{"compound": "Ga₂AlBP₄", "space_group": "P3m1", "system": "under biaxial strain of +3% in the (10-10) plane", "method": "DFT-HSE06", "lattice parameter c [Å]": 12.72, "density [g/cc]": 3.288, "average nearest-neighbor distance ⟨dNN⟩ [Å]": 2.230, "shortest B–neighbor distance in the first coordination shell [Å]": 2.023, "longest center-to-vertex distance in the B coordination polyhedron [Å]": 2.278, "out-of-plane strain ε⊥ for the (10-10) orientation [%]": -1.521}
{"compound": "copper sesquioxide", "space_group": "Fdd2", "method": "DFT-r2SCAN", "remark": "doubtful: two programs disagree under PBEsol", "lattice parameter c [Å]": 3.447}